| Compound | Symmetry | Method | E_f [eV/atom] |
|---|---|---|---|
| Fr2KLuCl6 | Fm-3m | r²SCAN+rVV10 | -2.51 |
| thallium scandium gallium iodide (Tl2ScGaI6) | R3, #146 | r²SCAN+rVV10 | -0.88 |
| C13H17BrO3 | P21, #4 | r²SCAN+rVV10 | -0.22 |
| Mg-In-Bi compound MgIn2Bi2 | Cm, #8 | r²SCAN+rVV10 | -0.04 |
| aluminum chromium molybdenum oxide (AlCrMoO6) | P42nm, #102 | r²SCAN+U | -2.43 |
| Mg-Mn-Au compound Mg5MnAu6 | Immm, #71 | DFT (r2SCAN) | -0.56 |
| Y-Zn-In compound YZnIn | P63mc, #186 | DFT (r2SCAN) | -0.59 |
| Sc3ZrCu2 | P4/mmm | DFT (r2SCAN) | -0.16 |
| Ca2NF | Fd-3m | DFT (r2SCAN) | -2.26 |
| barium yttrium manganese sulfide (BaY2MnS5) | I4/mcm, #140 | DFT (r2SCAN) | -2.11 |
| La-Mg-Pd compound LaMg4Pd | Pmma, #51 | DFT (r2SCAN) | -0.36 |
| C7H5Cl2NS | P21/c, #14 | r²SCAN+rVV10 | -0.04 |
| Y2NiIrB2N2 | P-4m2, #115 | DFT (r2SCAN) | -1.30 |
| manganese(II) metaphosphate (MnP2O6) | C2/c, #15 | r²SCAN+U | -2.43 |
| Ti6Al2N | I4/mmm | DFT (r2SCAN) | -0.69 |
| Ac2WN4 | C2/m | DFT (r2SCAN) | -1.38 |
| iron titanium sulfide (FeTi6S12) | C2/m, #12 | DFT (r2SCAN) | -1.45 |
| LuZnSn2 | P4/nmm | DFT (r2SCAN) | -0.38 |
| Ni-Zn compound NiZn3 | I4/mmm, #139 | DFT (r2SCAN) | -0.17 |
| CaI4 | P-1 | r²SCAN+rVV10 | -1.08 |
| La-Mg-Ni-Au compound La2Mg4NiAu | Amm2, #38 | DFT (r2SCAN) | -0.37 |
| thallium osmium chloride (TlOsCl5) | P-1, #2 | r²SCAN+rVV10 | -0.84 |
| titanium vanadium oxide (Ti4VO8) | P1, #1 | r²SCAN+U | -2.95 |
| ordered Rb0.25Na0.75O2 | I4/mmm, #139 | DFT (r2SCAN) | -0.85 |
| CsCl-type LuPd | Pm-3m, #221 | DFT (r2SCAN) | -0.94 |
| Y-Sc compound YSc5 | Cm, #8 | DFT (r2SCAN) | 0.03 |
| Fe-Zn compound Fe2Zn3 | I4/mmm, #139 | DFT (r2SCAN) | -0.01 |
| Pt-In-Sn compound Pt12InSn3 | P4/mmm, #123 | DFT (r2SCAN) | -0.41 |
| Ca-Pt-Ga compound CaPtGa5 | P4/mmm, #123 | DFT (r2SCAN) | -0.49 |
| Ba-Au-Zn compound Ba5Au4Zn | P4/mmm, #123 | DFT (r2SCAN) | -0.64 |
| Ca-Fe-Al compound CaFe2Al3 | Cmcm, #63 | DFT (r2SCAN) | -0.22 |
| V-Mo-Rh compound V3MoRh2 | Cmmm, #65 | DFT (r2SCAN) | -0.27 |